With r2SCAN + one-dimensional multiphonon theory with HSE06 coupling, we obtain for C on Si's site next to a vacancy of Si in diamond cubic Si (space group Fd-3m) (net spin 1 μB at charge +1 and 0 μB at charge 0) (remark: the spin is unsure; may be a broken-symmetry spin state; the carrier changes its orbital on the way; from an extrapolated curve; other routes probably dominate; such values missed their lab check badly, and real capture can be far faster) a σ_n(T = 300 K) for direct multiphonon capture of an electron at a defect of charge +1 of 1.8e-23 cm².
With transition-state theory on HSE06-D3(BJ)//r2SCAN+rVV10, we obtain for the reaction [C2H3O2]* + Mo(NMe2)4 → NMe2* + [C2H3O2]Mo(NMe2)3 (Mo(NMe2)4 = tetrakis(dimethylamido)molybdenum) at a full inhibitor layer of acetic acid (bound by AcOH + OH* → C2H3O2* + H2O; 3.4 per nm²), less one molecule per cell, on amorphous SiO2 with 4.1 OH per nm² (1.45 nm² cell, gas at 10 Pa) (remark: not checked against measurements; from a constrained structure, not a true saddle; one patch of a glass that a learned potential made; the slab has a lower form; with estimated vibrations) a log k (base 10, k in s⁻¹) for the surface reaction from the adsorbed state at 250 °C of 6.4.
With PBE0-D3(BJ)//ωB97X-D3(BJ), we obtain for the gas-phase dissociative ionization e⁻ + RhMeF2 → RhF2 + CH3⁺ + 2 e⁻ (remark: not checked against measurements) a reaction threshold energy from thermochemistry at 0 K of 11.82 eV.
Calculations on the 2×1-reconstructed Si0.5Ge0.5(100) surface, one H on each dimer atom, after it has adsorbed 1.6 HF per nm² (surface area of 1.23 nm² per cell) with r2SCAN+rVV10 (remark: a rebuilt layer, which a real surface needn't reach; one random arrangement of the alloy; this method missed its lab check on level shifts) yield an E_VBM − E_vac for the upper half of the slab of -5.21 eV and an E_CBM − E_vac for the slab's top half of -3.71 eV.
With r2SCAN with HSE06 band edges + a polaron self-interaction correction, we obtain for Zr on Li's site in ferroelectric LiTaO3 (space group R3c) (remark: less sure for a partly filled d or f shell; a charge may not be stable; the host's gap is unsure) an E(2+/3+) - E_VBM of 4.74 eV, an E_CBM - E(2+/3+) of 0.70 eV, an E(+/2+) - E_VBM of 4.83 eV and an E_CBM - E(+/2+) of 0.60 eV.
Calculations on solid Hf(hmds)(C5H5)Cl2 (molecular crystal, space group P-1, 2 formula units per primitive cell, hypothetical packing copied from the Ti analogue) with PBE0-D4//rev-vdW-DF2 (remark: the same calculation in rev-vdW-DF2 missed its lab check on differences between like compounds) yield an energy of sublimation in the static-lattice approximation of 104.6 kJ/mol, a molar enthalpy of sublimation at T = 298 K, taken as the electronic sublimation energy minus 2RT of 99.7 kJ/mol and a dispersion component (D4) of the static energy of sublimation of 114.0 kJ/mol.
With GGA-PBEsol, we obtain for silicon replacing aluminum at the 60-degree (1/2)⟨110⟩ dislocation in aluminum (Al) (space group Fm-3m, No. 225) (dislocation with b = 1/2⟨110⟩ lying along ⟨110⟩ in the (111) slip plane, defect–image distance 8.5 Å along the line) (remark: the same calculation in r2SCAN missed its lab check) a defect–dislocation binding energy, positive for attraction of 0.15 eV.
Experimentally, Pt2Si (I4/mmm) has a work function of 5.6 eV. Calculations on a (100)-oriented surface of diplatinum silicide (Pt2Si) (space group I4/mmm, No. 139) (axes: 4.0 × 4.0 × 6.0 Å) with optB88-vdW//rev-vdW-DF2 (remark: not checked against measurements) yield an E_vac − E_F of 5.43 eV.